Computed values

[DFT-PBEsol] Bi₂O₂Se (No. 139), neutral V_O, 25-atom cell: mean outward relaxation of the nearest neighbours around the defect = -0.032 angstrom, maximum host-atom displacement = 0.036 angstrom
[DFT-PBE] Hg₆S₃Se₂Te (No. 156), neutral V_S (site 3 of 3), 36-atom cell: mean outward relaxation of the nearest neighbours around the defect = 0.041 angstrom, maximum host-atom displacement = 1.690 angstrom
[DFT-PBEsol] NaVO₂ (No. 12), neutral Vac_Na, under +1.5% of biaxial strain in the (001) plane ({0001} on the underlying hexagonal axes), 36-atom cell (remark: not the ground state): mean outward relaxation of the nearest neighbours around the defect = 0.069 angstrom, maximum host-atom displacement = 0.131 angstrom
[DFT-PBEsol] ordered Si₀.₅Ge₂.₅N₄ (No. 6), neutral V_Ge (site 2 of 5), 28-atom cell: mean outward relaxation of the nearest neighbours around the defect = 0.014 angstrom, maximum host-atom displacement = 0.230 angstrom
[DFT (r2SCAN)] Sc5InN6 (P-3m1), neutral Sc vacancy (site 3 of 3), 48-atom cell: mean outward relaxation of the nearest neighbours around the defect = 0.125 angstrom, maximum host-atom displacement = 0.125 angstrom
[DFT-PBEsol] Y₃SiF₅ (No. 189), neutral V_Y, 27-atom cell: mean outward relaxation of the nearest neighbours around the defect = 0.905 angstrom, maximum host-atom displacement = 1.791 angstrom
[DFT (r2SCAN)] MgPbSeTe (No. 160), neutral V_Te, 28-atom cell: mean outward relaxation of the nearest neighbours around the defect = -0.075 angstrom, maximum host-atom displacement = 0.397 angstrom
[DFT-PBEsol] HfPdNi2Ge2 (P4mm), neutral Ni-on-Hf antisite, 24-atom cell: mean outward relaxation of the nearest neighbours around the defect = -0.066 angstrom, maximum host-atom displacement = 0.191 angstrom
[DFT-PBE] CdTe (No. 156), neutral V_Te, 36-atom cell: mean outward relaxation of the nearest neighbours around the defect = -0.321 angstrom, maximum host-atom displacement = 0.821 angstrom
[DFT-PBEsol] ordered Hf₀.₅Ti₀.₅Si₂ (No. 22), neutral Ti_Hf, 36-atom cell: mean outward relaxation of the nearest neighbours around the defect = -0.049 angstrom, maximum host-atom displacement = 0.063 angstrom
[DFT-PBEsol] SnSiO4 (P-421m), neutral Sn-on-Si antisite, 24-atom cell: mean outward relaxation of the nearest neighbours around the defect = 0.173 angstrom, maximum host-atom displacement = 0.220 angstrom
[DFT-PBEsol] Mg₂CdZnTe₄ (No. 6), neutral Te_Mg (site 1 of 2), 32-atom cell: mean outward relaxation of the nearest neighbours around the defect = 0.169 angstrom, maximum host-atom displacement = 0.352 angstrom
[DFT (r2SCAN)] TiMo3CN3 (P3m1), neutral Mo vacancy (site 2 of 3), 32-atom cell: mean outward relaxation of the nearest neighbours around the defect = 0.078 angstrom, maximum host-atom displacement = 0.292 angstrom
[DFT-PBEsol] Nb₂CN (No. 156), neutral V_Nb (next to 3 C and 1 N), 36-atom cell: mean outward relaxation of the nearest neighbours around the defect = 0.151 angstrom, maximum host-atom displacement = 0.416 angstrom
[DFT-PBEsol] TaSi₄C₅ (No. 156), neutral Si_Ta, 40-atom cell: mean outward relaxation of the nearest neighbours around the defect = -0.151 angstrom, maximum host-atom displacement = 0.205 angstrom
[DFT (r2SCAN)] Ba₂CaPbNb₄O₁₂ (No. 69), neutral Pb_Ba, 40-atom cell: mean outward relaxation of the nearest neighbours around the defect = 0.004 angstrom, maximum host-atom displacement = 0.240 angstrom
[DFT-PBEsol] ScGa₂Al₃N₆ (No. 8), neutral V_N (site 2 of 6), 36-atom cell: mean outward relaxation of the nearest neighbours around the defect = -0.030 angstrom, maximum host-atom displacement = 0.150 angstrom
[DFT-PBEsol] AgCrS2 (R3m), neutral S-on-Ag antisite, under -2% of biaxial strain in the (0001) plane, 28-atom cell: mean outward relaxation of the nearest neighbours around the defect = 0.097 angstrom, maximum host-atom displacement = 0.832 angstrom
[DFT-PBE] ordered In₀.₅Ga₀.₅As (No. 160), neutral As_In (site 2 of 2), 32-atom cell: mean outward relaxation of the nearest neighbours around the defect = -0.019 angstrom, maximum host-atom displacement = 0.035 angstrom
[DFT-PBE] MgNiO₂ (No. 12), neutral V_Ni (site 2 of 2), 24-atom cell (remark: doubtful): mean outward relaxation of the nearest neighbours around the defect = 0.153 angstrom, maximum host-atom displacement = 0.223 angstrom
[DFT (r2SCAN)] HfTiVN₃ (No. 156), neutral Vac_Hf, 24-atom cell: mean outward relaxation of the nearest neighbours around the defect = 0.052 angstrom, maximum host-atom displacement = 0.221 angstrom
[rVV10] 2H graphite (C), neutral V_C (site 2 of 2), 36-atom cell: mean outward relaxation of the nearest neighbours around the defect = 0.053 angstrom, maximum host-atom displacement = 0.053 angstrom
[DFT-PBEsol] CsKH₂F₄ (No. 97), neutral V_Cs, under +1.6% of biaxial strain in the (001) plane, 32-atom cell: mean outward relaxation of the nearest neighbours around the defect = 0.019 angstrom, maximum host-atom displacement = 1.271 angstrom
[DFT-PBEsol] SnCSi14 (P-42m), neutral Si vacancy (site 2 of 5), 32-atom cell: mean outward relaxation of the nearest neighbours around the defect = -0.093 angstrom, maximum host-atom displacement = 0.178 angstrom
[DFT (LDA)] HfZrMoN3 (P3m1), neutral N vacancy (site 1 of 6), 48-atom cell: mean outward relaxation of the nearest neighbours around the defect = 0.022 angstrom, maximum host-atom displacement = 0.036 angstrom
[DFT (LDA)] delta3-MoN, neutral V_N (site 2 of 2), 32-atom cell: mean outward relaxation of the nearest neighbours around the defect = 0.029 angstrom, maximum host-atom displacement = 0.103 angstrom
[DFT-PBEsol] Rb₄AgFeF₈ (No. 12), neutral Ag_Rb (site 2 of 2), 28-atom cell (remark: not the ground state): mean outward relaxation of the nearest neighbours around the defect = -0.020 angstrom, maximum host-atom displacement = 0.693 angstrom
[DFT-PBEsol] Ba₂ZrSnO₆ (No. 123), neutral V_O (next to 2 Sn), 30-atom cell: mean outward relaxation of the nearest neighbours around the defect = -0.090 angstrom, maximum host-atom displacement = 0.209 angstrom
[DFT-PBE] ordered Mg₀.₁₂₅Zn₀.₈₇₅O (No. 6), neutral V_O (site 4 of 8), 32-atom cell: mean outward relaxation of the nearest neighbours around the defect = -0.153 angstrom, maximum host-atom displacement = 0.239 angstrom
[PBE+D3(BJ)] WSSe (P3m1), neutral Se vacancy (site 4 of 4), 36-atom cell: mean outward relaxation of the nearest neighbours around the defect = -0.077 angstrom, maximum host-atom displacement = 0.089 angstrom
[DFT-PBE] TiVO4 (Cmmm), neutral O vacancy (next to 1 Ti and 2 V), 24-atom cell: mean outward relaxation of the nearest neighbours around the defect = 0.342 angstrom, maximum host-atom displacement = 0.408 angstrom
[DFT-PBE] GeSiC2 (R3m), neutral Ge vacancy, 28-atom cell: mean outward relaxation of the nearest neighbours around the defect = 0.193 angstrom, maximum host-atom displacement = 0.195 angstrom